Computed values

According to HSE06, CsHf4O7N [C2/c] has a calculated direct gap E_g^dir of 5.31 eV.
According to r2SCAN, SrGa4O7 [P63/m] has a shear elastic modulus of 68 GPa and an E of 177 GPa.
At the r2SCAN+rVV10 level, Ba2Al2Se5 [Pbca] shows a shear elastic modulus of 20 GPa and an E of 52 GPa.
At the r2SCAN+rVV10 level, MgHgTe2 [R3m] shows an atomic volume of 34.0 Å^3/atom.
At the HSE06 level, hexaindium heptasulfide (In6S7) [P21/m] shows a HSE06 hole complexity factor of 1.0, a minimum effective mass of holes over all directions at the HSE06 level of 0.35 m_0, a HSE06 hole effective mass along the heaviest direction of 0.90 m_0, a HSE06 minimum direct VB1–VB2 splitting near the VBM of 0.50 eV, an assured hole complexity factor calculated with the HSE06 hybrid functional of 1.0 and an assured valence-band density of states effective mass at the HSE06 level of 0.52 m_0.
According to r2SCAN, Al2TeO6 [Pnma] has a B_0 of 137 GPa.
At the HSE06 level, Th3GeO8 [I-42m] shows a calculated direct gap E_g^dir of 6.15 eV, a calculated E_g^SOC of 5.64 eV, a ρ of 8.83 g/cm^3 and an energy relative to the most stable decomposition products of 80 meV/atom.
According to r2SCAN+rVV10, Y2N [R-3m] has a ρ of 5.07 g/cm^3, an energy relative to the most stable decomposition products of 81 meV/atom, an E_coh of 5.77 eV/atom and a D(E_F) of 0.34 per eV per atom.
According to r2SCAN, Ti2Fe3Co8Si3 [P4/mmm] has a calculated band gap E_g of 0.00 eV.
At the r2SCAN level, RbTa2N3 [P-3m1] shows an E_f of -0.98 eV/atom.
According to r2SCAN, the (111) face of Y3Bi2O [P4/nmm] has a γ_surf of 0.73 J/m^2.
According to r2SCAN, MgZn3Se4 [I-42m] has a shear elastic modulus of 26 GPa and an E of 68 GPa.
At the HSE06 level, Mg2Zr3Sb3 [P63/mcm] shows a calculated band gap E_g of 0.00 eV.
At the r2SCAN level, Na2TiTaAl4 [P4/mmm] (face: (0 0 1)) shows a {001} Wulff area fraction of 44 %.
According to r2SCAN+U, NiTh(BO3)2 [R-3] (remark: the magnetic order is undecided) has a total magnetic moment per atom of 0.00 μB/atom.
According to r2SCAN+U, La4FeGa3O12 [R-3c] has a shear elastic modulus of 87 GPa and an E of 225 GPa.
According to r2SCAN, CuMn14Se14At [I-4] has a B_0 of 51 GPa.
According to r2SCAN+rVV10, Li16Zn8Al16Se37S2 [P1] has an energy relative to the most stable decomposition products of 39 meV/atom.
At the evGW0 level, Zn4Be16Se19 [I-4] shows a calculated band gap E_g of 3.80 eV.
At the r2SCAN level, CaCoSi2 [Pbcm] shows an atomic volume of 16.4 Å^3/atom.
According to r2SCAN, Mg2Ni3Pt [R-3m] has a ρ of 8.40 g/cm^3, an energy relative to the most stable decomposition products of 41 meV/atom, an E_coh of 4.19 eV/atom and a D(E_F) of 0.83 per eV per atom.
According to HSE06, β-lithium orthoarsenate has a calculated band gap E_g of 6.55 eV.
According to r2SCAN, the (210) face of Mg15NiO16 [P42/mmc] (nonmagnetic calculation) (remark: perhaps lowered by a distortion) has a γ_surf of 0.09 J/m^2.
According to r2SCAN, ZrSn3O8 [P2/m] has a ρ of 6.47 g/cm^3, an energy relative to the most stable decomposition products of 20 meV/atom and an E_coh of 5.50 eV/atom.